Cu2GaAlSe2S2 in P1, #1
functional: rMS-RPBEl
Cu2GaAlSe4–Cu2GaAlS4 mixing energy (I-4 endmembers as reference): 5.629 meV per atom